transition-state theory on rev-vdW-DF2//r2SCAN+rVV10 predicts that the reaction [C5H7O2]* + Mo(NtBu)2(NMe2)2 → NMe2* + [C5H7O2]Mo(NtBu)2(NMe2)* (Mo(NtBu)2(NMe2)2 = bis(tert-butylimido)bis(dimethylamido)molybdenum) at a full inhibitor layer of acetylacetone (enol) (bound by Hacac → C5H7O2* + ½ H2; 3.4 per nm²) on clean TiN (100) facet (cell footprint 1.78 nm², gas pressure set to 10 Pa) (remark: not checked against measurements; from a constrained structure, not a true saddle; its electronic state is in doubt; the final products' energy is unknown; with estimated vibrations) has a log₁₀ of the net reaction rate per surface site (s⁻¹) at 150 °C, side reactions ignored of -64.3, a log₁₀ of the net reaction rate per surface site (s⁻¹) at 250 °C, side reactions ignored of -53.4 and a log₁₀ of the net reaction rate per surface site (s⁻¹) at 350 °C, side reactions ignored of -46.0.

transition-state theory on rev-vdW-DF2//r2SCAN+rVV10 predicts that the reaction [C7H5O]* + Hf(NMe2)4 → NMe2* + [C7H5O]Hf(NMe2)3* (Hf(NMe2)4 = tetrakis(dimethylamido)hafnium) at a full inhibitor layer of benzaldehyde (bound by benzaldehyde → C7H5O* + ½ H2; 2.0 per nm²) on clean W(110) surface (cell footprint 1.48 nm², gas pressure set to 10 Pa) (remark: not checked against measurements; an unconfirmed saddle; the product can fall back, so it assumes a further step that takes 1 s; with estimated vibrations) has a log₁₀ of the net reaction rate per surface site (s⁻¹) at 150 °C, side reactions ignored of -9.1, a log₁₀ of the net reaction rate per surface site (s⁻¹) at 250 °C, side reactions ignored of -9.9 and a log₁₀ of the net reaction rate per surface site (s⁻¹) at 350 °C, side reactions ignored of -11.4.

transition-state theory on optB88-vdW//r2SCAN+rVV10 predicts that the reaction Si-H* + BCl3 → Si-Cl* + BHCl2 on Si0.5Ge0.5(100)(2×1) at 1 ML H coverage (one H on each dimer atom) (cell footprint 1.22 nm², gas pressure set to 10 Pa) (remark: r2SCAN+rVV10 missed its lab check on sticking probabilities; one random arrangement of the alloy; with estimated vibrations) has a log₁₀ of the net reaction rate per surface site (s⁻¹) at 150 °C, side reactions ignored of -2.8, a log₁₀ of the net reaction rate per surface site (s⁻¹) at 250 °C, side reactions ignored of -2.2, a log₁₀ of the net reaction rate per surface site (s⁻¹) at 350 °C, side reactions ignored of -1.8 and a log₁₀ of the net reaction rate per surface site (s⁻¹) at 450 °C, side reactions ignored of -1.5.

transition-state theory on optB88-vdW//r2SCAN+rVV10 gives the reaction O-[C4H12NSi]* + Hf(MeCp)2Me2 → O-Hf(MeCp)2Me* + [C4H12NSi]Me (Hf(MeCp)2Me2 = dimethylbis(methylcyclopentadienyl)hafnium) at a full inhibitor layer of bis(dimethylamino)dimethylsilane (bound by SiMe2(NMe2)2 + H* → SiC4H12N* + C2H7N; 2.1 per nm²), less one molecule per cell, on amorphous SiO2 with 4.1 OH per nm² (1.45 nm² cell, gas at 10 Pa) (remark: not checked against measurements; a higher saddle may lie on the way; from a constrained structure, not a true saddle; one patch of a glass that a learned potential made; the reference layer relaxed to a lower form; the slab has a lower form; the true top may be higher; with estimated vibrations) a log₁₀ of the net reaction rate per surface site (s⁻¹) at 150 °C, side reactions ignored of -23.6, a log₁₀ of the net reaction rate per surface site (s⁻¹) at 250 °C, side reactions ignored of -19.6 and a log₁₀ of the net reaction rate per surface site (s⁻¹) at 350 °C, side reactions ignored of -16.8.

transition-state theory on optB88-vdW//r2SCAN+rVV10 gives the reaction O-H* + RuCpEt(CO)2 → O-RuEt(CO)2* + CpH (RuCpEt(CO)2 = dicarbonyl(cyclopentadienyl)(ethyl)ruthenium) on amorphous HfO2 surface bearing 6.7 OH groups per nm² (cell footprint 1.19 nm², gas pressure set to 10 Pa) (remark: r2SCAN+rVV10 missed its lab check on sticking probabilities; a higher saddle may lie on the way; one patch of a glass that a learned potential made) a log₁₀ of the net reaction rate per surface site (s⁻¹) at 150 °C, side reactions ignored of -4.3, a log₁₀ of the net reaction rate per surface site (s⁻¹) at 250 °C, side reactions ignored of -3.9, a log₁₀ of the net reaction rate per surface site (s⁻¹) at 350 °C, side reactions ignored of -3.6 and a log₁₀ of the net reaction rate per surface site (s⁻¹) at 450 °C, side reactions ignored of -3.3.

transition-state theory on optB88-vdW//r2SCAN+rVV10 predicts that the reaction O-H* + MoO2Cl2 → O-MoO2Cl* + HCl at a full inhibitor layer of (dimethylamino)trimethylsilane (bound by SiMe3(NMe2) + H* → SiC3H9* + C2H7N; 3.4 per nm²), less one molecule per cell, on amorphous TiO2 surface bearing 4.1 OH groups per nm² (cell footprint 1.46 nm², gas pressure set to 10 Pa) (remark: not checked against measurements; one patch of a glass that a learned potential made; with estimated vibrations) has a log₁₀ of the net reaction rate per surface site (s⁻¹) at 250 °C, side reactions ignored of 0.4, a log₁₀ of the net reaction rate per surface site (s⁻¹) at 400 °C, side reactions ignored of 0.0 and a log₁₀ of the net reaction rate per surface site (s⁻¹) at 550 °C, side reactions ignored of -0.3.

transition-state theory on r2SCAN+rVV10 predicts that the reaction Hthd → thd* + H* (by O-H scission; Hthd = 2,2,6,6-tetramethyl-3,5-heptanedione (enol)) on clean Mo(110) surface (cell footprint 1.54 nm², gas pressure set to 10 Pa) (remark: this method missed its lab check on sticking probabilities) has a log₁₀ of the net reaction rate per surface site (s⁻¹) at 150 °C, side reactions ignored of 4.3, a log₁₀ of the net reaction rate per surface site (s⁻¹) at 250 °C, side reactions ignored of 4.2, a log₁₀ of the net reaction rate per surface site (s⁻¹) at 350 °C, side reactions ignored of 4.2 and a log₁₀ of the net reaction rate per surface site (s⁻¹) at 450 °C, side reactions ignored of 4.2.

transition-state theory on rev-vdW-DF2//r2SCAN+rVV10 gives the reaction H2 → H* + H* on clean Ru(0001) surface (cell footprint 1.01 nm², gas pressure set to 10 Pa) (remark: r2SCAN+rVV10 missed its lab check on barriers; assumes that the H is carried off; the adsorbed molecule has a nearly broken bond) a log₁₀ of the net reaction rate per surface site (s⁻¹) at 150 °C, side reactions ignored of 5.3, a log₁₀ of the net reaction rate per surface site (s⁻¹) at 250 °C, side reactions ignored of 5.2, a log₁₀ of the net reaction rate per surface site (s⁻¹) at 350 °C, side reactions ignored of 5.2 and a log₁₀ of the net reaction rate per surface site (s⁻¹) at 450 °C, side reactions ignored of 5.1.

transition-state theory on rev-vdW-DF2//r2SCAN+rVV10 gives the reaction RuO4 → RuO3* + O* at a full inhibitor layer of 3-hexyne (bound by hexyne → C6H9* + ½ H2; 2.7 per nm²), less one molecule per cell, on bare Cu(111) (1.48 nm² cell, gas at 10 Pa) (remark: not checked against measurements; the product can fall back, so it assumes a further step that takes 1 s; with estimated vibrations) a log₁₀ of the net reaction rate per surface site (s⁻¹) at 150 °C, side reactions ignored of 1.2, a log₁₀ of the net reaction rate per surface site (s⁻¹) at 250 °C, side reactions ignored of 1.1 and a log₁₀ of the net reaction rate per surface site (s⁻¹) at 350 °C, side reactions ignored of 1.0.

transition-state theory on r2SCAN+rVV10 gives the reaction N-H* + Mo(NtBu)2(NMe2)2 → N-Mo(NtBu)2(NMe2)* + HNMe2 (Mo(NtBu)2(NMe2)2 = bis(tert-butylimido)bis(dimethylamido)molybdenum) at a full inhibitor layer of acetylacetone (enol) (bound by Hacac + NH2* → C5H7O2* + NH3; 3.4 per nm²) on amorphous Si3N4 with 4.3 NH2 and 4.3 NH per nm² (1.16 nm² cell, gas at 10 Pa) (remark: not checked against measurements; crowded by its periodic images; from a constrained structure, not a true saddle; its edge-sharing tetrahedra may be unusually reactive; one patch of a glass that a learned potential made; the final products' energy is unknown; the slab has a lower form; with estimated vibrations) a log₁₀ of the net reaction rate per surface site (s⁻¹) at 150 °C, side reactions ignored of -82.1, a log₁₀ of the net reaction rate per surface site (s⁻¹) at 250 °C, side reactions ignored of -67.4 and a log₁₀ of the net reaction rate per surface site (s⁻¹) at 350 °C, side reactions ignored of -57.4.

transition-state theory on HSE06-D3(BJ)//r2SCAN+rVV10 gives the reaction O-H* + Mo(cht)(CO)3 → O-Mo(CO)3(cht·H)* (Mo(cht)(CO)3 = tricarbonyl(cycloheptatriene)molybdenum) on amorphous Al2O3 surface bearing 7.2 OH groups per nm² (cell footprint 1.11 nm², gas pressure set to 10 Pa) (remark: r2SCAN+rVV10 missed its lab check on sticking probabilities; a lower path may exist; includes a surface proton's move; one patch of a glass that a learned potential made; the product can fall back, so it assumes a further step that takes 1 s; the slab has a lower form; with estimated vibrations) a log₁₀ of the net reaction rate per surface site (s⁻¹) at 150 °C, side reactions ignored of -10.3, a log₁₀ of the net reaction rate per surface site (s⁻¹) at 250 °C, side reactions ignored of -11.3, a log₁₀ of the net reaction rate per surface site (s⁻¹) at 350 °C, side reactions ignored of -11.9 and a log₁₀ of the net reaction rate per surface site (s⁻¹) at 450 °C, side reactions ignored of -12.4.

transition-state theory on HSE06-D3(BJ)//r2SCAN+rVV10 gives the reaction C4H9S* + H2 → BuSH + H* at a full inhibitor layer of butanethiol (bound by BuSH + OH* → C4H9S* + H2O; 5.6 per nm²) on Cu2O(100) with 5.6 bridging OH per 100 Å² (model for the native oxide on copper) (cell footprint 1.43 nm², gas pressure set to 10 Pa) (remark: r2SCAN+rVV10 missed its lab check on layers' densities and losses; a higher saddle may lie on the way) a log₁₀ of the net reaction rate per surface site (s⁻¹) at 150 °C, side reactions ignored of -18.6, a log₁₀ of the net reaction rate per surface site (s⁻¹) at 250 °C, side reactions ignored of -14.4, a log₁₀ of the net reaction rate per surface site (s⁻¹) at 350 °C, side reactions ignored of -11.6 and a log₁₀ of the net reaction rate per surface site (s⁻¹) at 450 °C, side reactions ignored of -9.5.